Simulation summary

## NaK2F3 [I4/mmm]
LDA results
bulk elastic modulus: 49 GPa

## triclinic Mg2Au4Se3S5 [P1, #1]
optPBE-vdW results
remark: doubtful: it includes the strain energy of another functional's geometry
mixing enthalpy with respect to I41/a MgAu2Se4 and I41/a MgAu2S4: 2.727 meV atom⁻¹

## orthorhombic ZnPt2In [Pmm2, #25], +0.5% isotropic strain within the (010) plane
HSE results
remark: without LO-TO splitting
highest optical phonon frequency at Γ: 190 cm⁻¹

## orthorhombic TiCuGaAl [Pmmm, #47]
LDA results
density of electronic states g(E) within roughly 0.2 eV on either side of the Fermi level: 0.419 states/eV per atom
avg. Fermi velocity v_F: 4.775 10⁵ m/s

## rhombohedral Ba4MgSe5 [R-3m, #166]
r²SCAN results
atomic volume: 33.1 Å^3/atom

## cubic TiRuRhIn [F-43m, #216]
PET-MAD-S 1.6 (machine-learned potential) results
remark: without LO-TO splitting
highest optical phonon frequency at Γ: 221 cm⁻¹

## TlHgInCl6 [P312]
optB88-vdW results
remark: doubtful: it relaxed to a cell whose proportions differ from the given one's by over 8%
atomic volume: 30.0 Å^3/atom

## tetragonal BaAg3Ge [I4mm, #107]
r²SCAN results
remark: without LO-TO splitting
highest optical phonon frequency at Γ: 186 cm⁻¹